{"compound": "calcium zinc titanium oxide (CaZnTi2O6)", "space_group": "P42mc, no. 105", "method": "r²SCANh", "formation energy [eV per atom]": -3.07}
{"compound": "GeSeS (0 1 0) surface", "space_group": "Cc, no. 9", "method": "r2SCAN meta-GGA", "surface energy [J/m²]": 0.55}
{"compound": "K4AgPO4", "space_group": "P21/m, no. 11", "method": "r2SCAN meta-GGA", "volume [Å³ per atom]": 20.3}
{"compound": "Tl2MgSe2", "space_group": "R-3m", "system": "(0001) surface", "method": "r²SCAN+rVV10", "surface energy [J/m²]": 0.15}
{"compound": "vanadium cobalt beryllium boride (V3CoBe3B2)", "space_group": "P-62m, no. 189", "method": "r2SCAN meta-GGA", "phonon-limited resistivity at 300 K along the best direction in r2SCAN [μΩ cm]": 59.78, "ratio of the highest to the lowest resistivity by direction in r2SCAN": 1.32, "phonon-limited resistivity at 77 K by Ziman's formula in r2SCAN [μΩ cm]": 4.82, "rise of the phonon-limited resistivity with temperature at 300 K in r2SCAN [% per K]": 0.428, "Drude lifetime of the electrons at 300 K in r2SCAN [fs]": 8.5, "plasma energy in r2SCAN [eV]": 2.97}
{"compound": "Sm2Gd2Cu2TiO10", "space_group": "P21, no. 4", "method": "r²SCAN+U", "remark": "4f levels left out", "computed band gap [eV]": 1.62}
{"compound": "indium zirconium sulfide (In2ZrS5)", "space_group": "P-3m1, no. 164", "method": "HSE06 with spin-orbit coupling where it matters, over all directions", "electron effective mass [electron masses]": 0.44}
{"compound": "V6ON5 (10-12) surface", "space_group": "P-62m, no. 189", "method": "DFT (PBEsol)", "surface energy [J/m²]": 4.07}
{"compound": "CaMgS2", "space_group": "R-3m", "system": "temperature: 300", "method": "HSE06 hybrid DFT", "lattice thermal conductivity in its best direction at 300 K by the Boltzmann equation in HSE06 [W/(m K)]": 9.42, "mean lattice thermal conductivity with one isotope of each element at 300 K by the Boltzmann equation in HSE06 [W/(m K)]": 8.82, "share of the heat-carrying phonons' scattering that is by four-phonon collisions at 300 K by the Boltzmann equation in HSE06 [%]": 18.8, "free path beyond which half of the heat is carried at 300 K by the Boltzmann equation in HSE06 [nm]": 13.4, "lattice thermal conductivity along a at 300 K by the Boltzmann equation in HSE06 [W/(m K)]": 8.07, "lattice thermal conductivity along b at 300 K by the Boltzmann equation in HSE06 [W/(m K)]": 8.07}
{"compound": "Cr3Tc2C4", "space_group": "R3m", "system": "spin-orbit: if heavy", "method": "phonons alone in r²SCAN, at 300 K", "phonon-limited resistivity at 300 K [μΩ cm]": 23.40, "mean free path of electrons at 300 K in r2SCAN, with any correction for spin-orbit coupling [nm]": 5.5}
{"compound": "intermetallic Li2MgGa (1 1 1) surface", "space_group": "P4/nmm, no. 129", "method": "r2SCAN meta-GGA", "surface energy [J/m²]": 0.89}
{"compound": "mullite-type Bi2Ga4O9", "method": "mBJ", "computed excess of the least direct gap over the band gap in mBJ [eV]": 0.06}